With SCAN+rVV10, we obtain for PtSnHf₂Se₈ (P2/m, monoclinic) (+2.4% uniaxial strain along [100]) a N(E) within ~0.4 eV of EF of 0.213 states/eV per atom.
With OFR2, we obtain for RhFeZr₂ (Cmmm, orthorhombic) a N(E) within ~0.4 eV of EF of 0.683 states/eV per atom, a degree of spin polarisation around EF of 26.67 % and a highest spin magnetic moment among all atomic sites of 1.356 Bohr magnetons.
With vdW-DF3-opt1, we obtain for VCo (P2/m) a N(E) within ~0.4 eV of EF of 0.966 states/eV per atom.
With GGA-PBEsol, we obtain for W₄HfSe₁₀ (P3̄m1, trigonal) a N(E) within ~0.4 eV of EF of 0.442 states/eV per atom.
With r²SCAN+rVV10, we obtain for CrZrHfN₃ (C2, monoclinic) a N(E) within ~0.4 eV of EF of 0.279 states/eV per atom, a degree of spin polarisation around EF of 4.77 % and a highest spin magnetic moment among all atomic sites of 2.698 Bohr magnetons.
Calculations on SnGeC (F222) with MN15-L yield a N(E) within ~0.4 eV of EF of 0.347 states/eV per atom.
Calculations on Ru₂La₂SiGe (Imma, orthorhombic) with HSE yield a N(E) within ~0.4 eV of EF of 0.563 states/eV per atom, a Voigt–Reuss–Hill shear modulus of 44.02 GPa, a VRH-averaged elastic modulus E of 109.2 GPa, a maximum phonon frequency at Γ (simulation cell) of 356.2 1/cm, a LaRuGe–LaRuSi mixing energy (P4/nmm endmembers as reference) of -0.336 meV atom⁻¹ and an isotropic Poisson ratio (VRH) of 0.240.
With DFT-LDA, we obtain for Sn₃Ge₂Pb₇ (Cm, monoclinic) a N(E) within ~0.4 eV of EF of 0.255 states/eV per atom.